DFT results

At the LAK on r²SCAN geometries level, a Zn atom (bonded to 5 O at 1.97 to 2.44 Å) in gallium zinc oxide (amorphous, 1 Ga per 5 Zn) (pristine structure from quench run 7) (remark: such values missed their lab check; a learned potential made the glass) shows a quadrupole coupling C_Q of ⁶⁷Zn of 6.4 MHz.